Calculated properties

MACE-MPA-0 (machine-learned potential) gives a 2D sheet of CoNbTe₂ in #14 (1 layer) (remark: doubtful: it includes the strain energy of another functional's geometry) an enthalpy of formation of -0.4 eV per atom.